First-principles data

## ordered Hf$_{0.5}$Zr$_{0.5}$O$_2$ (space group Pc), S dopant on an O site (SO), on the O sublattice with 2 Hf and 2 Zr neighbours, average bond length 2.19 Å, total magnetization 1 μB for q = +5 and 0 μB for q = +4, in a metastable structure at q = +4
HISS results
remark: it has rearranged away from the named sites; one charge is never the lowest (negative U); an unsure charge correction; one vibration describes it poorly; a lower structure may be missing; such values missed their lab check
Huang Rhys factor (charge +5, from the geometry of charge +4): 45
effective phonon energy (charge +5, along the +5/+4 configuration coordinate): 35 meV
Huang Rhys factor (charge +4, from the geometry of charge +5): 64
effective phonon energy (charge +4, along the +5/+4 configuration coordinate): 36 meV
emission width at 0 K (electron capture at charge +5): 0.46 eV

## β-Si$_3$N$_4$ (space group P6$_3$/m), C dopant on a Si site (CSi), overall spin moment 0 μB when the defect charge is -2, 1 μB when it is -3
DD-r²SCAN results
remark: one charge is never the lowest (negative U); one vibration describes it poorly; from an extrapolated curve; such values missed their lab check
Huang Rhys factor (charge -3, from the geometry of charge -2): 57